First-principles data

1. HZO (Pc, No. 7), substitutional Ag impurity at the Hf site (AgHf), polar orthorhombic phase, Hf and Zr in alternate (001) planes, charge 0, spin 1/2, about C1 symmetry, nucleus: Hf with 8 O at 2.04 to 2.69 Å, 2.69 Å from the atom with the most spin: HSE06 (remark: hardly checked against measurements for such a metal; the isotropic part lacks core polarization) isotropic ¹⁷⁷Hf hyperfine coupling a -9.02 MHz, axial ¹⁷⁷Hf hyperfine coupling b (A∥ = a + 2b) -0.43 MHz
2. m-hafnia, substitutional Si impurity at the Hf site adjacent to a substitutional Sc impurity at the Hf site (SiHf–ScHf), charge -2, spin 1/2, about C1 symmetry, nucleus: Hf with 7 O at 2.03 to 2.25 Å, 3.44 Å from the atom with the most spin: HSE06 (remark: the isotropic part lacks core polarization) isotropic ¹⁷⁷Hf hyperfine coupling a 14.4 MHz, axial ¹⁷⁷Hf hyperfine coupling b (A∥ = a + 2b) 0.97 MHz
3. theta-aluminum oxide, substitutional Hf impurity at the Al site (HfAl), charge 0, spin 1/2, on the Al site with 6 O at a mean 1.93 Å, about Cs symmetry, nucleus: Hf with 6 O at 2.04 to 2.25 Å, part of the defect and with the most spin: r²SCAN on HSE06 geometries (remark: hardly checked against measurements for such a metal; the orbital term is left out, and may be large; the isotropic part lacks core polarization) isotropic ¹⁷⁷Hf hyperfine coupling a 226 MHz, axial ¹⁷⁷Hf hyperfine coupling b (A∥ = a + 2b) -9.11 MHz
4. hafnium silicate (I4_1/amd, No. 141), O vacancy adjacent to a substitutional La impurity at the Hf site (VO–LaHf), charge +2, spin 1/2, about C1 symmetry, nucleus: Hf with 8 O at 2.04 to 2.29 Å, 2.1 Å from the atom with the most spin: PBEsol on HSE06 geometries (remark: the defect's images may have set the spin's place; the isotropic part lacks core polarization) isotropic ¹⁷⁷Hf hyperfine coupling a -12.4 MHz, axial ¹⁷⁷Hf hyperfine coupling b (A∥ = a + 2b) -0.45 MHz
5. wurtzite AlN (P63mc), Ga on Al's site next to Hf on Al's site, charge 0, spin 1/2, about C1 symmetry, nucleus: Hf with 5 N at 2.02 to 2.94 Å, part of the defect and with the most spin: DD-PBE0 on HSE06 geometries (remark: hardly checked against measurements for such a metal; the orbital term is left out, and may be large; the isotropic part lacks core polarization) isotropic ¹⁷⁷Hf hyperfine coupling a 127 MHz, axial ¹⁷⁷Hf hyperfine coupling b (A∥ = a + 2b) 25.5 MHz